Computed values

MoPdAu intermetallic in I4mm | r²SCAN | volume per atom 15.8 Å³/atom
Li4CoIrO6 in C2 | r2SCAN+U | volume per atom 8.6 Å³/atom